1. Ge3Si2C in P3m1, -2% biaxial strain in the (10-10) plane: PET-OMAD-S (machine-learned potential) atomic volume 17.5 Å³/atom
2. half-Heusler ErNiSb in F-43m: hybrid DFT (HSE06) highest spin moment of any atom 3.017 μ_B